DFT results

Cs<sub>4</sub>AuBr<sub>2</sub>Cl [P2/m, #10] by r2SCAN+rVV10 → computed lowest direct bandgap including spin-orbit interaction 3.67 eV
Rb<sub>3</sub>ZnF<sub>6</sub> [I4/m, #87] by DFT (r2SCAN) → computed band gap E<sub>g</sub> of the nonmetallic spin channel 6.58 eV